At the r²SCAN level, Al on Si's site next to interstitial Ni in diamond cubic Si [Fd-3m] (net spin 1 μB at charge 0 and 0 μB at charge -1) (remark: such values missed their lab check) shows a photoluminescence linewidth at 0 K for recombination of a conduction-band electron with the defect in charge state 0 of 0.06 eV and a PL band width W(0 K) for hole capture by the -1 state of 0.06 eV.
According to r²SCAN, Al on N's site in wurtzite AlN [P63mc] (net spin 2 μB at charge 0 and 1 μB at charge -1) (remark: such values missed their lab check) has a photoluminescence linewidth at 0 K for recombination of a conduction-band electron with the defect in charge state 0 of 0.47 eV and a PL band width W(0 K) for hole capture by the -1 state of 0.48 eV.
According to DD-r2SCAN, a pair made of a chlorine-for-carbon substitution and a vanadium-for-silicon substitution in 4H-SiC (C(h) and Si(h) sites, total moment 2 μB at q = 0 and 3 μB at q = -1, metastable geometry at q = 0) (remark: the spin is unsure; depends on the cell's size; such values missed their lab check) has a PL band width W(0 K) for hole capture by the -1 state of 0.48 eV.
At the DD-r2SCAN level, a niobium-for-aluminum substitution in corundum (Al$_{2}$O$_{3}$) (overall spin moment 0 μB when the defect charge is +2, 1 μB when it is +1) (remark: such values missed their lab check) shows a photoluminescence linewidth at 0 K for recombination of a conduction-band electron with the defect in charge state +2 of 0.77 eV and a PL band width W(0 K) for hole capture by the +1 state of 0.76 eV.